Computed values

Q: What does LDA give for a Zn-on-In substitution (Zn_In) in Au2 In3 Pt1 Sc3 [P31m] (1/9 substitution) (remark: doubtful: it includes the strain energy of another functional's geometry)?
A: The substitutional energy is 0.38 eV.

Q: What does PET-OMAD-S (machine-learned potential) give for Mo6 Nb1 V2 W3 [Cmmm] (remark: without LO-TO splitting)?
A: The ω_max(Γ) is 260 1/cm.

Task: estimate the r²SCAN+rVV10 result for a sheet of S2 Se2 Sn1 Zr1 [C2/m] (2 ML).
Answer: CBM depth below vacuum 6.19 eV

Task: estimate the PBEsol result for a Zr-on-Nb substitution (Zr_Nb) in Mo5 Nb3 [Im-3m] (1/12 substitution).
Answer: electronic DOS in a window of about ±0.4 eV centered on the Fermi energy 0.580 states/eV per atom

Q: What does r²SCAN+rVV10 give for Zn substituting for Cu (site 2 of 2) in SrCu [P63/mmc] (1 in 16) (remark: doubtful)?
A: The electronic DOS in a window of about ±0.4 eV centered on the Fermi energy is 0.597 states/eV per atom.

Q: What does N12 give for Co2 Pt1(001) surface [I41/amd] (21.9 Å thin film) (remark: doubtful: it includes the strain energy of another functional's geometry)?
A: The surface energy per unit area is 2.18 J/m2.

Q: What does HSE06 give for a Mg-on-Ag substitution (Mg_Ag) in Ag1 W4 [I4/m] (1/5 substitution)?
A: The electronic DOS in a window of about ±0.4 eV centered on the Fermi energy is 0.596 states/eV per atom.

Q: What does r2SCAN give for CaMg3B16 [Pm]?
A: The atomic volume is 9.1 Å³/atom.

Q: What does PET-OMat-S (machine-learned potential) give for V3Ga2 [P4/mbm]?
A: The minimum optical phonon frequency ω_min at the Γ point (imaginary modes negative) is 94.51 1/cm.

Q: What does HSE06 give for PtPd5Ag4 [P4/mmm] (remark: doubtful: it includes the strain energy of another functional's geometry)?
A: The ΔE_f is -0.08 eV per atom.

Q: What does HSE06 give for a neutral Pd vacancy (next to 3 Ag, 6 Pd and 5 Sc) in Sc3Pd4Ag [R-3m] (32-atom cell, from the pure elements) (remark: doubtful: it includes the strain energy of another functional's geometry)?
A: The formation energy E_f is 1.66 eV.

Q: What does HSE12s give for Mg2 O8 P2 Sr1(10-11) surface [P-3] (7.8 Å thin film)?
A: The CBM depth below vacuum is 1.58 eV.